Computed values

triclinic GaSeS [P1] by r2SCAN meta-GGA (remark: doubtful) => hole effective mass m_h* harmonically averaged over directions 1.640 m_e
monoclinic K2CaI4 [C2/m], using the CaTl2I4 cell parameters by HSE06 hybrid DFT (remark: doubtful) => hole effective mass m_h* harmonically averaged over directions 1.163 m_e
rhombohedral VInMg2O6 [R3] by WC => hole effective mass m_h* harmonically averaged over directions 1.209 m_e
monoclinic C6N4 [P21/c], +1.6% biaxial strain parallel to (010) by MVS (remark: doubtful) => hole effective mass m_h* harmonically averaged over directions 2.293 m_e
C6H9N3S2 [P21], +1.2% biaxial strain in the (001) plane by r²SCAN+D3(BJ) (remark: doubtful) => hole effective mass m_h* harmonically averaged over directions 7.650 m_e
trigonal ZnPb3S2Se2 [P3m1] by r2SCAN meta-GGA => hole effective mass m_h* harmonically averaged over directions 0.634 m_e
hexagonal CO2 [P6222] by DFT-LDA (remark: doubtful) => hole effective mass m_h* harmonically averaged over directions 1.748 m_e
Li2LaSbTe3S [Pm] by rVV10 => hole effective mass m_h* harmonically averaged over directions 0.315 m_e
Mo2Se3Te [P-6m2] by DFT-LDA => hole effective mass m_h* harmonically averaged over directions 0.760 m_e
Na2PtS2 [Immm] by SCAN => hole effective mass m_h* harmonically averaged over directions 1.124 m_e
monoclinic C7H8N4S [P21], 2 GPa by TM => hole effective mass m_h* harmonically averaged over directions 2.598 m_e
InAl5Sb6 [Pm], -1% biaxial strain in the (001) plane by DFT (PBEsol) => hole effective mass m_h* harmonically averaged over directions 0.164 m_e, strain-induced change in total energy 2.065 meV/atom, mean biaxial stress (tension positive) -1.123 GPa
rhombohedral Cu3Na2RbP2 [R-3m] by DFT (PBEsol) => hole effective mass m_h* harmonically averaged over directions 0.262 m_e, Hill-averaged shear modulus G_H 22.50 GPa, aggregate Young's modulus Y (VRH) 55.74 GPa, C11 66.24 GPa, C12 21.86 GPa
triclinic Sc2GeSe4 [P1], P1 ordering, 61% unlike pairs by DFT (PBEsol) => hole effective mass m_h* harmonically averaged over directions 0.703 m_e, total energy with respect to the C2/m-ordered phase 4.427 meV/atom
tetragonal CaC2 [I4/mmm], +4.5% biaxial strain in (001), no Poisson relaxation by optB88-vdW => hole effective mass m_h* harmonically averaged over directions 2.472 m_e, strain-induced change in total energy 23.14 meV/atom, mean biaxial stress (tension positive) 4.610 GPa
C6H6TlIO2 [P-1], on the lattice of C6H6AlIO2 by r²SCAN+D3(BJ) => hole effective mass m_h* harmonically averaged over directions 2.775 m_e